Computed values

Compound  Symmetry  Functional  Hyperbolic bandwidth [eV]  Mean imaginary part of the interband dielectric function from 800 to 2500 nm
Y2Au4Al3  Cmce  r2SCAN meta-GGA  0.00  58
InZn$_3$Au$_4$  Pmma  r2SCAN meta-GGA  0.00  29
Al$_9$ZnSc$_2$  P4/mmm  r2SCAN meta-GGA  0.00  58
BiGaAu$_4$  C2/m  r2SCAN meta-GGA  0.00  59
Ag5Zn2  C2/c  r2SCAN meta-GGA  0.00  38
CuMgSr  P$\bar{6}$2m  r2SCAN meta-GGA  0.00  35
GaPd$_4$Sc$_3$  P4/mmm  r2SCAN meta-GGA  0.00  32
In$_3$AgPd$_2$Mg$_3$  P$\bar{6}$2m  r2SCAN meta-GGA  0.00  48
La2Ga3Ge4  Cmce  r2SCAN meta-GGA  0.15  55
Zn$_4$Mg$_3$Ca$_2$  C2/m  r2SCAN meta-GGA  0.00  51
Bi$_2$Ni$_2$Pr  P4/nmm  r2SCAN meta-GGA  0.00  34
Eu$_2$Li  I4/mmm  r2SCAN meta-GGA  0.00  24
Ca2NiGe  R3m  r2SCAN+rVV10  0.15  25
Y2CuAl  Amm2  r2SCAN meta-GGA  0.00  36
ordered Ta$_{0.5}$Nb$_{0.5}$Al  P4/mmm  r2SCAN meta-GGA  0.00  46
RuTa$_4$  I4/m  r2SCAN meta-GGA  0.00  52
InZn$_3$Ba$_2$  Fmmm  r2SCAN meta-GGA  0.00  32
tetragonal DyRh₂Ge₂ (dysprosium rhodium germanide)  I4/mmm, No. 139  r2SCAN meta-GGA  0.00  31
Y$_6$PN$_2$S$_2$  C2/m  r2SCAN meta-GGA  0.00  17
AlGa$_2$Sc$_6$  P$\bar{6}$2m  r2SCAN meta-GGA  0.00  25
PtIrZr$_6$  I4/mmm  r2SCAN meta-GGA  0.00  53
AlCu$_2$  Cmcm  r2SCAN meta-GGA  0.00  24
ordered Ba$_{0.75}$Ca$_{0.25}$Au  P4/mmm  r2SCAN meta-GGA  0.00  13
AlAg$_2$Mg$_3$  P4/mmm  r2SCAN meta-GGA  0.00  49